First-principles data

With r²SCAN, we obtain for TbPd2Ge in Pnma (remark: 4f moments left out) a total magnetic moment per atom of 0.00 μ_B/atom.